Computed values

According to r²SCANh, RbScTe2 (R-3m) has a calculated band gap of 1.71 eV.